{"compound": "inverse perovskite GeOSr₃", "space_group": "Pnma", "system": "(100) facet, t_film = 10.6 Å", "method": "HSE06", "ionization energy [eV]": 1.99}
{"compound": "AsSb₃Te₃", "space_group": "C2/m", "system": "neutral Sb_As, 42-site supercell, all Δμ = 0 relative to the elemental phases", "method": "r2SCAN+D3(BJ)", "defect formation energy [eV]": -0.15}
{"compound": "Ru₄Sc₃V", "space_group": "P4/mmm", "system": "Mg_Sc (14-fold site), 1 out of 12", "method": "r2SCAN+SOC", "substitution energy [eV]": 1.36}
{"compound": "Al₃Rh₂Ru", "space_group": "P4/mmm", "system": "neutral V_Al (14-fold site), 24-site supercell, all Δμ = 0 relative to the elemental phases", "method": "LDA", "remark": "doubtful: it includes the strain energy of another functional's geometry", "defect formation energy [eV]": 4.46}
{"compound": "φ-AgIn₂", "system": "As_In, 1 out of 16", "method": "MACE-MPA-0 (machine-learned potential)", "substitution energy [eV]": 0.35}
{"compound": "Cd₅Se₆Zn", "space_group": "P31m", "system": "(101̄0) facet, t_film = 19.1 Å", "method": "PET-MAD-S 1.6 (machine-learned potential)", "surface energy [J/m2]": 0.33}
{"compound": "Nb3ReSe8", "system": "neutral Se vacancy (site 2 of 4) in a sheet, 36-atom cell, from the pure elements", "method": "PET-OMat-S (machine-learned potential)", "defect formation energy [eV]": 2.48}
{"compound": "CdHgSeTe", "space_group": "P-4m2", "system": "Zn substituting for Cd, 1 in 8", "method": "PBEsol", "calculated gap between filled and empty levels [eV]": 0.000}
{"compound": "AlAuScZn", "system": "thin film exposing the (110) face, ~9 Å thick", "method": "r2SCAN", "density of states within about 0.2 eV of the Fermi level [states/eV per atom]": 0.411}
{"compound": "Mo₃Nb₂Ta", "space_group": "P4/mmm", "system": "(101) facet, t_film = 6.1 Å", "method": "HSE06", "density of states within about 0.2 eV of the Fermi level [states/eV per atom]": 0.605}
{"compound": "Mg2Cu3P", "space_group": "P63/mmc", "system": "Au substituting for Mg, 1 in 12", "method": "PET-OMat-S (machine-learned potential)", "substitution energy [eV]": 0.08}
{"compound": "In₃RhSn₂Sr₃", "space_group": "P6̄2m", "method": "r2SCAN+SOC", "density of states within about 0.2 eV of the Fermi level [states/eV per atom]": 0.625}
{"compound": "TiZnZr₄", "space_group": "Cmmm", "method": "MACE-MPA-0 (machine-learned potential)", "remark": "without LO-TO splitting", "top optical phonon [cm-1]": 151}
{"compound": "FSeY", "space_group": "P4/nmm", "method": "r2SCAN+D3(BJ)-ATM", "hole mass (harmonic mean over directions) [m_e]": 0.454}
{"compound": "Ag4Cu", "space_group": "P4/mmm", "system": "(110) surface, 6.1 Å film", "method": "r2SCAN+D3(BJ)", "surface energy [J/m2]": 1.47}
{"compound": "Ru₂Si", "space_group": "Pnma", "system": "Fe_Si, 1 out of 8", "method": "r2SCAN", "substitution energy [eV]": 2.22}
{"compound": "AuCu₅Sn₆", "space_group": "P3̄1m", "method": "HSE06", "remark": "doubtful: it includes the strain energy of another functional's geometry", "energy of formation [eV/atom]": -0.03}
{"compound": "Ba2Ga3Si", "space_group": "P-6m2", "system": "(11-20) surface, 4.3 Å film", "method": "GAM", "work function [eV]": 2.87}
{"compound": "In₂SSe", "space_group": "P2/m", "system": "(100) facet, t_film = 13.9 Å", "method": "r2SCAN", "work function [eV]": 5.50}
{"compound": "Ba₂O₄Sc", "space_group": "I4/mmm", "system": "(100) facet, t_film = 10.3 Å", "method": "PBEsol", "surface energy [J/m2]": 0.79}
{"compound": "AlAu₂Zr₃", "space_group": "Fd3̄m", "system": "Li_Au, 1 out of 8", "method": "WC", "remark": "doubtful: it includes the strain energy of another functional's geometry", "substitution energy [eV]": 1.30}
{"compound": "Al₅CoIr₄", "space_group": "P4/mmm", "method": "PBEsol+DMFT", "largest lasting moment of a d shell in the paramagnet [μB]": 0.288, "largest instantaneous moment of a d shell [μB]": 1.353}
{"compound": "Rh₃Sn₇", "space_group": "Im3̄m", "method": "PBEsol", "density of states within about 0.4 eV of the Fermi level [states/eV per atom]": 0.387}
{"compound": "Hg₃S₂Se", "space_group": "Cc", "method": "PBEsol", "shear modulus (Hill average) [GPa]": 15.13, "Young's modulus (Hill average) [GPa]": 41.72, "Poisson's ratio (Hill average)": 0.378, "longitudinal speed of sound in a polycrystal [km/s]": 3.150, "transverse speed of sound in a polycrystal [km/s]": 1.394, "elastic Debye temperature [K]": 157.2}
{"compound": "LaZnRhGe2", "space_group": "I-4m2", "system": "(100) surface, 8.3 Å film", "method": "HSE06", "remark": "doubtful: it includes the strain energy of another functional's geometry", "surface energy [J/m2]": 1.28}
{"compound": "Bi₂PdZr₆", "space_group": "P31m", "method": "r2SCAN", "density of states within about 0.4 eV of the Fermi level [states/eV per atom]": 0.696}
{"compound": "Ta2Rh5Ni", "space_group": "Pbam", "system": "neutral Ni vacancy, 32-atom cell, from the pure elements", "method": "r2SCAN", "defect formation energy [eV]": 2.31}
{"compound": "Br₆Li₂Pd", "space_group": "P3̄1m", "method": "vdW-DF2", "elastic constant C33 [GPa]": 21.24, "elastic constant C44 [GPa]": 0.67, "Poisson's ratio (Hill average)": 0.362}
{"compound": "Pt₃S₃Se₇Sn₂", "space_group": "P3m1", "method": "OFR2", "density of states within about 0.4 eV of the Fermi level [states/eV per atom]": 0.131}
{"compound": "HfVCo4", "space_group": "F-43m", "system": "neutral Co vacancy, 24-atom cell", "method": "PBEsol", "density of states within about 0.4 eV of the Fermi level [states/eV per atom]": 1.531}
{"compound": "Ag₂W₅", "space_group": "C2/m", "system": "(100) facet, t_film = 9.2 Å", "method": "r2SCAN", "work function [eV]": 4.40}
{"compound": "Al₅As₃GaP₃", "space_group": "Pm", "system": "neutral V_P (site 2 of 3), 24-site supercell, all Δμ = 0 relative to the elemental phases", "method": "PBEsol", "defect formation energy [eV]": 3.77}